HfZrO4 (space group Pc), interstitial H, net spin 0 μB at charge +1 and 1 μB at charge 0 | DD-r2SCAN (remark: one charge is never the lowest (negative U); from an extrapolated curve; such values missed their lab check) | relaxation energy (charge 0, from the geometry of charge +1): 1.01 eV | Huang Rhys factor (charge 0, from the geometry of charge +1): 20
diamond cubic Si, Al on a lattice site adjacent to Au on a lattice site, net magnetization 1 μB (q = -1), 0 μB (q = -2) | HSE06 + one-dimensional multiphonon theory (remark: such values missed their lab check badly, and real capture can be far faster) | direct multiphonon capture cross-section at 300 K (electron capture at charge -1): 4e-17 cm² | direct multiphonon capture cross-section at 150 K (electron capture at charge -1): 2.1e-17 cm² | direct multiphonon capture cross-section at 450 K (electron capture at charge -1): 4.8e-17 cm² | direct multiphonon capture coefficient at 300 K (electron capture at charge -1): 8.3e-10 cm³/s | activation energy of the capture cross-section near 300 K (electron capture at charge -1): 0.02 eV
surface reaction BH2F_ads → BH2_ads + F_ads on single-crystal W(110) | rev-vdW-DF2 (remark: this method missed its lab check) | activation barrier from the adsorbed reactant: 0.50 eV | energy of the transition state relative to the gas-phase reactant: -1.70 eV
initially bare anatase TiO2(101), after replacing 5.2 O per nm² by S, 1.16 nm^2 surface supercell | rev-vdW-DF2//r2SCAN+rVV10 | shift of the vacuum level from the unmodified surface (against the potential deep in the slab): 0.64 eV
Ti(CH3)Cl3 + BH3 → TiHCl3 + BH2CH3 (gas-phase ligand exchange) | transition-state theory with Eckart tunneling on r2SCAN-D4//ωB97X-D3(BJ) (remark: not checked against measurements; part of the path wasn't followed, so the barrier may be higher; overstated, as the saddle lies below the reactants; the pair may be trapped as a complex) | log10 of the rate constant in cm³ molecule⁻¹ s⁻¹ (100 °C, high-pressure limit): -13.2 | log10 of the rate constant in cm³ molecule⁻¹ s⁻¹ (200 °C, high-pressure limit): -13.0 | log10 of the rate constant in cm³ molecule⁻¹ s⁻¹ (300 °C, high-pressure limit): -12.9 | log10 of the rate constant in cm³ molecule⁻¹ s⁻¹ (400 °C, high-pressure limit): -12.8
clean ruthenium (0001) surface, reaction AlEt3 → AlEt2* + Et* (AlEt3 = triethylaluminium) at a full inhibitor layer of aniline (bound by aniline → C6H6N* + ½ H2; 1.9 per nm²), simulation cell cross-section 1.57 nm² | r2SCAN+rVV10 (remark: not checked against measurements) | reaction energy (from the separated reactants to the adsorbed products): -2.66 eV
gas-phase reaction [Mg(NiPr2)2]2 → 2 Mg(NiPr2)2 | PBE0-D3(BJ) (remark: not checked against measurements) | dissociation enthalpy at 298 K: 185.8 kJ/mol | reaction entropy at 298 K and 1 bar: 257 J/(mol K)
hydrogen-passivated Si0.5Ge0.5(100)-2×1 surface with a single H bonded to every dimer atom, etch step (*GeH)(*Si)2SiH + H2O(g) → (*GeH)(*Si)SiH(OH) + *SiH (H2O breaking the Si-Si back bond), scission of the 2.36 Å bond at the Si center initially coordinated by one H (1.49 Å), two Si (2.35, 2.36 Å) and one Ge (2.46 Å), 1.22 nm² cell | r2SCAN+rVV10 (remark: one random arrangement of the alloy) | change in the cell's outward dipole (at the transition state, from the surface before the step): 0.21 e Å | Hirshfeld charge of the reacting O atom (at the transition state): -0.14 e | Hirshfeld charge of the reacting H atom (at the transition state): 0.08 e | change in the cell's outward dipole (with the products adsorbed, from the surface before the step): 0.16 e Å
methylated amorphous SiO2 as a model for SiOCH, with 2.8 Si–CH3 nm⁻² and 1.4 OH nm⁻², reaction Hhfac → hfac* + H* (by O-H scission, opening one of the surface's Si-O bonds; Hhfac = hexafluoroacetylacetone (enol)), cell footprint 1.45 nm², gas pressure set to 10 Pa | transition-state theory on optB88-vdW//r2SCAN+rVV10 (remark: r2SCAN+rVV10 missed its lab check on sticking probabilities; one patch of a glass that a learned potential made; the product can fall back, so it assumes a further step that takes 1 s; the slab may have a lower form; with estimated vibrations) | log10 of the net rate per site in s⁻¹, ignoring competing reactions (150 °C): -15.2 | log10 of the net rate per site in s⁻¹, ignoring competing reactions (250 °C): -15.1 | log10 of the net rate per site in s⁻¹, ignoring competing reactions (350 °C): -15.0 | log10 of the net rate per site in s⁻¹, ignoring competing reactions (450 °C): -14.9
bare Cu(111), Cl atom (bonded to Al) of intact adsorbed AlCl3, coverage 1.14 per nm² | RPBE ΔSCF on r2SCAN+rVV10 geometries (remark: not checked against measurements) | core-level Cl 2p3/2 binding-energy shift (relative to Cl bonded to Al in gaseous AlCl3, after adding the adsorbate-free surface's work function): -3.27 eV
polar orthorhombic (Pca21) HfO2 with Ce on 6.25% of the cation sites, (001) film at +2% biaxial strain, one quasi-random Hf30Ce2O64 cell, lowest unconstrained path found for polarization reversal in 32 formula units | HSE06 on r2SCAN+rVV10 geometries | calculated band gap (at the transition state): 3.92 eV
Mo3Si (space group Pm-3n) | PBEsol on rescaled r2SCAN geometries (remark: not checked against measurements) | bulk ballistic conductance per area at 300 K (along [1-10]): 0.771 ×10¹⁵ S/m²
Al2O3 film on the Al0.25Ga0.75N(0001) substrate, Al atom (bonded to 4 O at 1.74 to 1.79 Å; 2.2 Å from the defect's centre; 4.8 Å into the amorphous Al2O3 from the interface at the Ga face (0001) of Al0.25Ga0.75N) at an O vacancy (charge +2; 3.9 Å into the amorphous Al2O3 from the interface at the N face (000-1) of Al0.25Ga0.75N) in a stack | r2SCAN ΔSCF on HSE06 geometries (remark: atoms' shifts narrowly missed their lab check; one small model of the interface; the glass has partly ordered; includes a wider rearrangement of the stack; atoms move off their sites; the frozen core made Al's shifts 12% off in test molecules) | core-level Al 2p binding-energy shift (relative to the same atom without the defect): 0.87 eV
amorphous InGaZnO_x (In/Ga/Zn molar ratio 1/3/2), O atom (bonded to 2 In and 1 Ga; 3.00 Å from the defect) at interstitial H (charge -1; as H on metal; nearest metals Zn at 1.8 Å, In at 1.8 Å, Ga at 2.6 Å, Zn at 2.9 Å and Zn at 3.0 Å) | DFT (r2SCAN) (remark: not checked against measurements; a learned potential made the glass; usually not the lowest form at this charge; without the cell's charged background, about 0.2 eV higher per unit of positive charge; with the core hole its sign may differ) | initial-state O 1s binding-energy shift (relative to its element's mean in the defect-free film): -0.62 eV | initial-state O 1s binding-energy shift (relative to the same atom without the defect): -0.31 eV
Al(acac)(CH3)2 adsorbed on Mo(110), acac: acetylacetonate | optB88-vdW//rev-vdW-DF2 (remark: the same calculation in rev-vdW-DF2 missed its lab check; some starts fell apart, so it may be short-lived) | adsorption energy (negative if bound): -2.87 eV | formation energy (against Al(s), CH4(g), H2O(g) and H2(g)): 1.44 eV
a-InGaZnO4 at a low density of 5.53 g/cm³, O atom (bonded to 1 In, 1 Ga and 1 Zn; 2.99 Å from the defect) at interstitial H (charge -1; as a hydroxyl; nearest metals Ga at 2.3 Å, Zn at 2.4 Å, Zn at 2.7 Å, Ga at 2.8 Å and In at 2.9 Å) | DFT (r2SCAN) (remark: such values missed their lab check; a learned potential made the glass; metals trap two of the electrons, and in HSE06 such forms are almost never as stable as charge +1) | quadrupole coupling C_Q of ¹⁷O: 5.54 MHz | field-gradient asymmetry η: 0.72